First-principles data

Task: estimate the PBEsol result for the yttrium carbide YC₁₂ in Fm3̄m, no. 225 (using the YB₁₂ cell parameters).
Answer: calculated band gap 0.00 eV

Q: What does WC give for the Co-Ni-Cu compound CoNi₄Cu₃ in P2/m, no. 10 (-1% isotropic strain within the (001) plane)?
A: The electronic density of states near the Fermi level (within about 0.2 eV) is 1.111 states/eV per atom, the spin polarization around the Fermi energy is -60.74 % and the largest single-site spin moment (m_max) is 1.706 Bohr magnetons.

Q: What does SG4 give for the Ca-Ir-Pb compound CaIrPb₂ in Cmcm, no. 63?
A: The electronic density of states near the Fermi level (within about 0.2 eV) is 0.521 states/eV per atom.

Task: estimate the PET-MAD-S 1.6 (machine-learned potential) result for Ga₅P₂AsSb₂ in I4̄m2, no. 119 (-2% isotropic strain within the (001) plane).
Answer: V/N 23.5 Å^3/atom

Task: estimate the r2SCAN result for Pb₂Sn₂MgCdS₆ in C2, no. 5 (remark: doubtful).
Answer: electron effective mass m* 0.33 m0

Q: What does r2SCAN give for CrWTiHf₂N₅ in Imm2, no. 44?
A: The electronic density of states near the Fermi level (within about 0.2 eV) is 0.379 states/eV per atom, the spin polarization around the Fermi energy is -15.94 % and the largest single-site spin moment (m_max) is 2.587 Bohr magnetons.

Task: estimate the HISS result for the hafnium tungsten titanium silicide HfWTi₂Si₄ in Pmm2, no. 25.
Answer: electronic density of states near the Fermi level (within about 0.2 eV) 0.319 states/eV per atom, Hill shear modulus 83.15 GPa, modulus of elasticity (Hill average) 214.8 GPa, VRH Poisson's ratio 0.292, speed of sound (longitudinal, polycrystalline) 6.027 km s⁻¹ and vt (polycrystal) 3.267 km s⁻¹

Q: What does PBEsol give for the Ti-Co-Cu-Zn compound TiCoCuZn in F4̄3m, no. 216?
A: The electronic density of states near the Fermi level (within about 0.2 eV) is 0.878 states/eV per atom, the average Fermi velocity is 2.898 10⁵ m/s, the spin polarization around the Fermi energy is -0.11 %, the Hill shear modulus is 49.67 GPa, the modulus of elasticity (Hill average) is 135.7 GPa and the single-crystal elastic constant C11 is 195.7 GPa.

Task: estimate the HSE06+D3 result for CI4 in Cmc21.
Answer: V/N 43.5 Å^3/atom

Task: estimate the rMS-RPBEl result for Ti₂SiMoC₄ in P3m1, no. 156 (-2% isotropic strain within the (0001) plane).
Answer: electronic density of states near the Fermi level (within about 0.4 eV) 0.353 states/eV per atom

Task: estimate the r2SCAN+rVV10 result for the potassium manganese fluoride KMn₂F₇ in Cmmm, no. 65 (remark: doubtful: it includes the strain energy of another functional's geometry).
Answer: ΔEf -2.90 eV per atom

Q: What does HSE06+D3 give for C₂I₄O₂Pt₂ in C2/c, no. 15 (under 2 GPa pressure)?
A: The calculated band gap is 2.51 eV.

Task: estimate the EAM (force field) result for Co3AuNi4 in Cm.
Answer: frequency of the lowest Γ-point optical mode (negative values denote imaginary frequencies) 62.50 cm-1

Task: estimate the GFN1-xTB (tight binding) result for alpha-Ga₂O₃ (+2.25% [112̄0]/[11̄00] shear strain).
Answer: elastic strain energy 0.792 meV per atom and tangential stress 1.096 GPa

Task: estimate the GFN1-xTB (tight binding) result for Al₅PAs₃Sb in C2, no. 5 (C2-ordered, unlike-pair fraction 50%).
Answer: V/N 22.2 Å^3/atom

Task: estimate the r2SCAN+D3(BJ) result for SiH₈ in I4̄m2, no. 119 (under 1 GPa pressure) (remark: without LO-TO splitting).
Answer: highest Γ-point phonon frequency 4375 cm-1